Computed values

1. wurtzite AlN [#186], Al vacancy next to Y substituting for Al, charge -1, spin 1, about Cs symmetry, nucleus: Al with 4 N at 1.78 to 1.92 Å, 3.14 Å from the atom with the most spin, mean of 2 alike: DD-PBE0 on HSE06 geometries (remark: the isotropic part lacks core polarization) isotropic ²⁷Al hyperfine coupling a -2.99 MHz, axial ²⁷Al hyperfine coupling b (A∥ = a + 2b) 0.37 MHz